Calculated properties

Calculations on Li<sub>2</sub>PdC<sub>2</sub> (lithium palladium carbide) (#164) with HSE (remark: without LO-TO splitting) yield a highest-frequency Γ mode without LO–TO splitting of 1958 cm⁻¹. With Boltzmann equation in r²SCAN, with Li's mass set to 1, we obtain for LiNbO2 (P63/mmc) (temperature: 300, mass of: Li, mass: 1.0) a share of κ<sub>lat</sub> due to interband phonon tunnelling at room temperature (r2SCAN, Boltzmann equation, mass substitution on one element) of 0.19 %, a 4-phonon to total scattering rate ratio τ<sub>4ph</sub>⁻¹/τ<sub>tot</sub>⁻¹ for heat-carrying modes with one element's mass rescaled (phonon BTE, r2SCAN, 300 K) of 4.4 %, a mean free path above which phonons carry half of the heat at room temperature (Boltzmann transport equation, r²SCAN, altered mass for one element) of 58.1 nm, a BTE-calculated LTC along the a axis at room temperature using r2SCAN with one element assigned a different mass of 82.27 W/m-K, a κ<sub>l</sub>,b (300 K, BTE, r2SCAN, mass substitution on one element) of 82.27 W/m-K and a r²SCAN Boltzmann transport lattice thermal conductivity κ<sub>lat</sub> along c at room temperature with an artificial mass for one element of 16.44 W/m-K. With r²SCAN, we obtain for a (211) slab of CdGa<sub>2</sub>SnP<sub>4</sub> (cadmium gallium tin phosphide) (#111) a surface energy γ of 0.8 J/m^2. Calculations on BaSrSi (barium strontium silicide) (#62) with r²SCAN yield an enthalpy of formation of -0.5 eV/atom. With linear response in r²SCAN, we obtain for Ti<sub>4</sub>SiC<sub>3</sub> (#166) an electron-phonon coupling strength of 0.21. Calculations on MgZr2N3 (C2/c) with r²SCAN yield an enthalpy of formation of -1.7 eV/atom. With r²SCAN, we obtain for CaAgI<sub>3</sub> (calcium silver iodide) (#148) an average volume per atom of 39 Å³/atom. With Boltzmann equation in r²SCAN+U, we obtain for RaCr<sub>2</sub>VO<sub>6</sub> (radium chromium vanadium oxide) (#36) (temperature: 300) (remark: without scattering by spins) an average lattice thermal conductivity at room temperature from the Boltzmann transport equation with r2SCAN+U of 8.74 W/m-K, a lattice thermal conductivity along the least conductive direction at room temperature (r2SCAN+U) of 3.23 W/m-K and a r2SCAN+U anisotropy ratio (max/min) of the lattice thermal conductivity at room temperature of 3.7. Calculations on GeSi<sub>2</sub> (#138) with r²SCAN yield an ε<sub>∞</sub> (r2SCAN) of 12.26. Calculations on WRe<sub>2</sub>C<sub>2</sub> (tungsten rhenium carbide) (#194) with time-dependent r²SCAN yield an energy of the dominant peak in the electron energy-loss spectrum from time-dependent DFT of 29.1 eV. With perturbation theory (r²SCAN), we obtain for MgSb<sub>2</sub>I<sub>2</sub> (#160) (temperature: 600, bands: hse06, carriers: electrons, doping: 19) an ε<sub>∞</sub> (AMSET input) of 6.8. Calculations on RuTeSe (#198) (element: Te) with r²SCAN+rVV10, harmonic yield a 1D u<sub>rms</sub>(Te) at 298 K (r2SCAN+rVV10) of 0.057 Å. Calculations on the (111) inverse perovskite Sc<sub>3</sub>InN surface with r²SCAN yield a vacuum work function of 4.2 eV. Calculations on PdZrS2 (P3m1) with HSE yield a theoretical band gap E<sub>g</sub> of 1.1 eV. Calculations on CeHf7O16 (P-1) with HSE yield a theoretical SOC-corrected band gap of 3.91 eV, a crystallographic density D<sub>x</sub> of 9.56 g/cm³ and a ΔE vs. competing phases of 28 meV per atom. With r²SCAN, we obtain for Si<sub>3</sub>BAs<sub>5</sub> (#12) (temperature: 300) a r2SCAN-BTE phonon thermal conductivity at room temperature, maximised over all directions of 42.81 W/m-K, an isotropic average of the lattice thermal conductivity tensor at room temperature without isotopic disorder (phonon Boltzmann equation, r2SCAN meta-GGA) of 19.76 W/m-K, a r2SCAN BTE 4ph share of heat-carrying phonon scattering at room temperature of 8.0 %, a thermal-conductivity-weighted median phonon mean free path at room temperature from r2SCAN BTE calculations of 107.6 nm, a r2SCAN-BTE κ<sub>l</sub> ∥ a at room temperature of 6.04 W/m-K and a κ<sub>L</sub> along b at room temperature (r2SCAN, phonon BTE) of 42.81 W/m-K. With phonons at Γ and the response to a field (r²SCAN+rVV10), we obtain for PbS<sub>5</sub> (lead sulfide) (#11) (temperature: 300, bands: hse06, carriers: holes, doping: 19) a static relative permittivity supplied to AMSET of 17.3 and a polar phonon effective energy ħω_eff of 24 meV. Calculations on ScTiN<sub>2</sub> (scandium titanium nitride) (#166) (spin-orbit: if heavy) with linear response in r²SCAN yield an electron-phonon coupling strength of 0.45. Calculations on a (110) slab of FeCo<sub>5</sub>Ga<sub>4</sub> intermetallic (#123) with r²SCAN yield a surface energy γ of 1.8 J/m^2. Calculations on NH<sub>4</sub>In<sub>8</sub>(PH<sub>4</sub>)I<sub>10</sub> (#6) with r²SCAN+rVV10 yield a crystallographic density D<sub>x</sub> of 4.79 g/cm³, a ΔE vs. competing phases of 39 meV per atom and a cohesive energy E<sub>c</sub> of 2.65 eV/atom. With r²SCAN, we obtain for YbZrSb (ytterbium zirconium antimonide) (#129) a theoretical band gap E<sub>g</sub> of 0.0 eV. With r²SCAN, we obtain for Zr<sub>2</sub>BeB<sub>3</sub> (zirconium beryllium boride) (#191) an enthalpy of formation of -0.9 eV/atom. With a thermal average over PBEsol's bands (fitted to HSE06's, with spin-orbit coupling), we obtain for WMoSe4 (P-6m2) (carriers: holes) a hole transport effective mass m*<sub>σ</sub> from HSE06 bands of 0.520 m_e. Calculations on BeGa<sub>2</sub>SnN<sub>4</sub> (beryllium gallium tin nitride) (#121) with r²SCAN+rVV10 yield a shear elastic modulus of 107 GPa and an E-modulus of 269 GPa.